At the DFT (r2SCAN) level, a neutral strontium monovacancy (V_Sr) in tetragonal SrRuFeGe2 (I-4m2) (25-atom supercell) shows a density of states within about 0.4 eV of the Fermi level of 0.463 states/eV per atom, a spin polarisation near the Fermi level of -18.19 %, a net spin moment of the cell of 12 μB and a largest spin moment on one atom of 2.758 μB.
At the HSE06+D3(BJ) level, Ga substituting for Ta in 2H-TaSe2 (P63/mmc) (1 in 8) (remark: doubtful: the cells may differ in a second way, such as a distortion that only some of them made, so their differences needn't come from the stated change) shows a density of states within about 0.4 eV of the Fermi level of 0.334 states/eV per atom.